First-principles data

With HSE06-D3(BJ)//r²SCAN+rVV10, we obtain for the reaction O-[C3H9Si]* + WF6 → O-WF5* + [C3H9Si]F at a full inhibitor layer of (dimethylamino)trimethylsilane (bound by SiMe3(NMe2) + H* → SiC3H9* + C2H7N; 2.8 per nm²) on amorphous SiO2 surface bearing 4.1 OH groups per nm² (supercell area of 1.45 nm²) (remark: not checked against measurements; one patch of a glass that a learned potential made; the slab has a lower form) a transition-state level, with the zero of energy at the separated reactants of 1.43 eV, an activation energy from the adsorbed state of 1.82 eV, a reaction energy to the adsorbed products, relative to the separated reactants of -0.28 eV and an E(separated products) − E(separated reactants) of -0.35 eV.